DFT-PBEsol predicts that Pt5Rh (C2/m, #12) (+2.4% [100] uniaxial strain) has a density of states within about 0.2 eV of the Fermi level of 1.846 states/eV per atom, an energy relative to the unstrained cell of 5.369 meV/atom and a uniaxial stress, positive in tension of 4.780 GPa. HISS+SOC gives InAgCu4 (Cmmm, #65) a density of states within about 0.2 eV of the Fermi level of 0.226 states/eV per atom. OFR2 predicts that NaCl-type ZnTe has a density of states within about 0.2 eV of the Fermi level of 0.493 states/eV per atom and a mean Fermi velocity of 6.342 10⁵ m/s. rMS-RPBEl predicts that Sn2AuRh (P-3m1, #164) (constrained to the NiAuSn2 lattice) has a density of states within about 0.2 eV of the Fermi level of 0.381 states/eV per atom and a mean Fermi velocity of 9.337 10⁵ m/s. LAK gives B20 NiSi (P213) a density of states within about 0.2 eV of the Fermi level of 0.313 states/eV per atom. DFT-PBEsol gives Pd2Nb (Immm, #71) (P = 2 GPa) a density of states within about 0.2 eV of the Fermi level of 0.602 states/eV per atom and a mean Fermi velocity of 5.646 10⁵ m/s. DFT-HSE06 gives AlBa2 (I4/mmm, #139) a density of states within about 0.2 eV of the Fermi level of 0.660 states/eV per atom, a mean Fermi velocity of 4.887 10⁵ m/s, a shear modulus (Hill average) of 10.28 GPa, a Young's modulus (Hill average) of 24.78 GPa, an elastic constant C11 of 33.43 GPa and an elastic constant C12 of 10.68 GPa. r2SCAN+rVV10 predicts that MnTeF (P3m1, #156) (remark: not the ground state) has a density of states within about 0.2 eV of the Fermi level of 0.248 states/eV per atom, a mean Fermi velocity of 7.519 10⁵ m/s, a spin polarisation near the Fermi level of 22.46 % and a largest spin moment on one atom of 4.220 μB. DFT-PBEsol gives ordered Ge0.5Si0.5TiSb (P-4m2, #115) a density of states within about 0.2 eV of the Fermi level of 0.447 states/eV per atom, a shear modulus (Hill average) of 94.83 GPa, a Young's modulus (Hill average) of 223.6 GPa, an elastic constant C11 of 216.1 GPa, an elastic constant C12 of 77.20 GPa and an elastic constant C13 of 56.61 GPa. BEEF-vdW predicts that AuNi2Y3 (P4/mmm, #123) has a density of states within about 0.2 eV of the Fermi level of 0.769 states/eV per atom. rMS-RPBEl gives Al5AgMoNb (Pmm2, #25) a density of states within about 0.2 eV of the Fermi level of 0.332 states/eV per atom. DFT-r2SCAN predicts that Co2FeGa (P4/mmm) (on the lattice of Co2FeAl) has a density of states within about 0.2 eV of the Fermi level of 0.397 states/eV per atom, a mean Fermi velocity of 3.958 10⁵ m/s, a spin polarisation near the Fermi level of 0.03 % and a largest spin moment on one atom of 2.991 μB. MS-PBEl predicts that C40 TaSi2 (P6422, #181) has a density of states within about 0.2 eV of the Fermi level of 0.356 states/eV per atom. vdW-DF2 gives ordered Sn0.125Ge0.625Si0.25 (Cmm2, #35) (+3% biaxial strain parallel to (001)) a density of states within about 0.2 eV of the Fermi level of 0.077 states/eV per atom, an energy relative to the unstrained cell of 11.89 meV/atom and a mean in-plane stress, positive in tension of 2.361 GPa. DFT-PBEsol gives TiAgAl2 (P4mm) a density of states within about 0.2 eV of the Fermi level of 0.522 states/eV per atom, a mean Fermi velocity of 3.931 10⁵ m/s, a shear modulus (Hill average) of 34.78 GPa, a Young's modulus (Hill average) of 94.19 GPa, an elastic constant C11 of 156.5 GPa and an elastic constant C12 of 74.95 GPa. v2-sregTM gives MoPt2-type Pt2W (P = 4 GPa) a density of states within about 0.2 eV of the Fermi level of 0.551 states/eV per atom and a mean Fermi velocity of 5.654 10⁵ m/s.